Computed values

Q: What does RPBE ΔSCF on r2SCAN+rVV10 geometries give for an In atom (in C2H6In; bonded to 2 C, and to 3 Pt of the surface) of the adsorbed product of the step InMe3 → InMe2* + Me* on clean (111) surface of platinum (coverage 0.94 per nm²) (remark: its lab check passed, but had no case like this; the program warned about the relaxation's electronic state; its calibration, in a metal, may not carry over; the product may have lower forms)?
A: The core-level In 3d5/2 binding energy (from the Fermi level, calibrated to one measured line) is 443.37 eV.